Sr<sub>2</sub>TaPt<sub>4</sub>Si<sub>3</sub> (P-4m2)
functional: DFT (PBEsol)
volume: 19 Å³/atom

Mn<sub>2</sub>Zr<sub>2</sub>CGe<sub>2</sub> (I4/mmm)
functional: r2SCAN meta-GGA
remark: doubtful
volume: 16 Å³/atom